Calculated properties

compound & case & theory & remark & result \\
\hline
gaseous GeCl3(StBu) & name: (tert-butanethiolato)trichlorogermane & ωB97X-D3(BJ) & - & ZPVE 3.530 eV \\
baddeleyite-type HfO₂ & substitutional tellurium impurity at the oxygen site, defect charge 0, O site with CN = 3, host d(O–Hf) = 2.04–2.14 Å & r2SCAN meta-GGA & such values missed their lab check & O 1s binding energy shift relative to defect-free bulk in the initial-state approximation (single atom 4.5 Å from the defect centre) 0.23 eV \\